DFT results

With GGA-PBEsol, we obtain for substitutional Au on the Mg site (Au_Mg) (site 1 of 2) in Mg₂ZnO₃ in C2/m, no. 12 (1 out of 12) a total magnetic moment per cell of 1 Bohr magnetons and a largest single-site spin moment (m_max) of 0.463 Bohr magnetons.